* trigonal TaCo$_2$P$_2$ (P-3m1): r2SCAN meta-GGA basal-plane resistivity due to electron-phonon scattering at 300 K 23.43 uOhm cm, c-axis ρ$_e$-ph at 300 K 16.70 uOhm cm, electron-phonon mass enhancement parameter λ 0.331, mean free path l$_e$ of conduction electrons at 300 K 6.668 nm
* monoclinic Y$_6$P$_3$TeSe$_2$ (C2/m): DFT-LDA density of states within about 0.4 eV of the Fermi energy 0.352 states/eV per atom
* trigonal HfRu$_4$VN$_6$ (P3m1): r2SCAN meta-GGA mass density 9.827 g/cm3, avg. NN distance r$_{NN}$ 2.036 Å, a-axis length 3.149 Å, c-axis length 14.13 Å, Ru-site bond length averaged over the 6 nearest neighbours 2.191 Å
* hexagonal TiGe (P6$_3$/mmc): AM05 V/N 17.4 Å3/atom